First-principles data

| crystal | space group | method | result |
|---|---|---|---|
| Nb₂Ni₃B₂ | Cmmm | r2SCAN | nearest-neighbour B–B distance 1.78 Å; Ni–B nearest-neighbor distance 2.24 Å; nearest-neighbour Ni–Ni distance 2.37 Å; Nb–B nearest-neighbor distance 2.39 Å |
| CaYbPI | R3m | r2SCAN+rVV10 | Yb–P nearest-neighbor distance 2.79 Å; Ca–P nearest-neighbor distance 2.84 Å; Yb–I nearest-neighbor distance 3.28 Å |